r²SCAN+rVV10 gives an antipolar Pbca Hf₀.₅Zr₀.₅O₂ (001) slab in vacuum (6 cation layers) (indices defined for lattice constants 10.0, 5.2, 5.1 Å, hafnium and zirconium occupying alternate planes, double-sided adsorption with 5 H₂O per side in a 53 Å² cell) (remark: not checked against measurements) a mean bond length in cation layer 1 (counted from the surface, mean of both faces) of 2.138 Å, a mean bond length in cation layer 2 (counted from the surface, mean of both faces) of 2.141 Å and a mean bond length in cation layer 3 (counted from the surface, mean of both faces) of 2.141 Å.
r²SCAN+rVV10 predicts that Ga₀.₇₅Sc₀.₂₅N:B (16.7 cat%), layered hexagonal structure with the layers fixed flat (σ = 0, single SQS configuration, Ga₂₈Sc₁₂B₈N₄₈) (remark: not checked against measurements) has an energy relative to the wurtzite phase of 221.9 meV per formula unit.
r2SCAN predicts that marcasite-type cobalt diantimonide (relaxed using the r2SCAN functional, c the shortest axis and b the longest) has a ballistic conductance per area (across the (111) plane) of 0.360 ×10¹⁵ S/m².
B2GP-PLYP-D3(BJ)//ωB97X-D3(BJ) gives Cl atom elimination from AlClBr upon gas-phase electron capture to leave the AlBr⁻ anion (remark: not checked against measurements) a thermochemical threshold energy at 0 K of 2.78 eV.